formula, case, theory, remark, result
α-cristobalite SiO₂(101) surface with 4.9 single silanol groups per nm², "band of the skeletal bend at CH bonded to two C and Ru (mixed with the bend of CH bonded to two C and Ru; skeletal bend at Ru bonded to five C and two O; the higher in wavenumber of 2 such; one mode per cell) at the reacting site after the step O-H* + RuCp2 → O-Ru(C5H5)* + CpH, 1.6 nm² surface cell", DFT-PBEsol, such values missed their lab check in r2SCAN+rVV10; the product may have lower forms, harmonic vibrational frequency 795 cm^-1
Si(001)-(2×1) surface covered with adsorbed hydrogen, "band of the Si-H stretch of SiH2 bonded to two Si (the higher in wavenumber of 2 such; one mode per cell) at the reacting site before the step H* + H* → H2(g) (with one atom from each of two neighbouring top atoms that aren't dimerised (SiH-H and GeH-H); each site atom also has an outer H), 2.4 nm² surface cell", rev-vdW-DF2, -, harmonic vibrational frequency 2127 cm^-1
β-Si₃N₄, "O on the N site neighboring C on the Si site, charge +1, Cs symmetry, local vibrational mode: the 2nd highest of 3", PBEsol at r2SCAN's lattice, -, harmonic frequency 1224 cm^-1